Simulation summary

Q: What does GGA-PBEsol give for a neutral tungsten-on-nickel antisite defect (WNi) in tetragonal WCo2Ni intermetallic (P4/mmm, No. 123) (32-atom simulation cell, with respect to the elemental phases)?
A: The formation energy is 1.20 eV.